Computed values

bismuth oxysulfide (Pnnm), +0.5% equibiaxial strain in (100) by GGA-PBEsol => calculated lowest direct band-gap energy E_dir 1.125 eV
SnGeSi4C4 (Cm), -3.6% equibiaxial strain in (010) by TASK => calculated E_gap 0.00 eV